First-principles data

| Crystal | System | Method | Remark | Shortest O-Si distance from the solute [angstrom] | Shortest O-Co distance from the solute [angstrom] | Q<sub>Bader</sub>(O solute) [e] | V<sub>Vor</sub>(O solute) [Å^3] |
|---|---|---|---|---|---|---|---|
| oxygen incorporated interstitially at the coincidence phase boundary between Si-terminated, (111)-oriented CoSi<sub>2</sub> and (0001)-oriented ruthenium | most stable site, solute coverage 1 per 0.86 nm², surface-cell ratio 7:13, rotation angle 5.2°, Ru strain 2% and 2% | r²SCAN | an idealized interface, with no sites tried inside the Ru | 1.68 | 1.89 | -1.63 | 11.3 |